First-principles data

PBEsol on HSE06 geometries run on cubic gallium arsenide, vacant Ga site, charge 0, spin 3/2, about C3v symmetry, nucleus: As with 3 Ga at 2.46 Å, with the most spin (remark: not a gapped ground state in this method; rough, as it's sensitive to the k-mesh) finished: eQV_zz/h at the ⁷⁵As nucleus = 81.6 MHz